Calculated properties

BaFe2GeSe6 [P4212]
functional: r2SCAN+rVV10
calculated minimum direct energy gap: 1.06 eV